DFT results

[DFT-r2SCAN] La2Pd4AgSb3 [P-4m2]: bare Drude plasma energy = 3.52 eV, minimum Drude plasma frequency over polarization directions = 2.15 eV, lowest plasmon energy = 12.04 eV, total solar absorptance of an opaque surface = 49 %, visible light transmittance of a 10 nm film = 32 %, hyperbolic spectral bandwidth Δ(ħω) = 0.00 eV